DFT results

| Compound | Symmetry | Theory | Remark | E_form [eV atom⁻¹] |
|---|---|---|---|---|
| CsRbSnI6 | F-43m | DFT (r2SCAN) | doubtful: it includes the strain energy of another functional's geometry | -1.21 |